{"compound": "ReBe₂", "system": "thin (101̄0)-oriented layer, ~11 Å thick", "method": "r2SCAN", "work function [eV]": 4.6}